With r²SCAN, we obtain for Al on Zr's site in amorphous Zr61Ni39 (mean over sites) (remark: not checked against measurements; a learned potential made the glass; only 2 sites gave a value) a site-substitution energy against elemental bulk Al and Zr of -0.62 eV.
With CCSD(T)//ωB97X-D3(BJ), we obtain for the polar dissociation of an isolated SnCl3 molecule to SnCl2⁺ and Cl⁻ by electron impact (remark: not checked against measurements) a thermochemical threshold at 0 K of 8.25 eV.
Calculations on cleavage along a (0001) plane doped with Al at Co sites in Co (P63/mmc, #194) (Al coverage 4.78 atoms nm⁻² or 1 per 4 primitive 1×1 cells, no net cell charge, cleavage through a 1.98 Å interlayer gap) with r²SCAN+rVV10 on rescaled PBEsol geometries (remark: not checked against measurements) yield an ideal work of separation to form two relaxed surfaces of 4.57 J/m2.
With r²SCAN on HSE06 geometries, we obtain for interstitial H adjacent to Sn on the Si site in low quartz (SiO2) (charge 0, spin 1/2, about C1 symmetry, nucleus: O with 2 Si at 1.62 Å, 3.4 Å from the atom with the most spin) a ¹⁷O quadrupolar coupling constant CQ of -5.09 MHz and a Voronoi spin population of the atom of 0.019 electrons.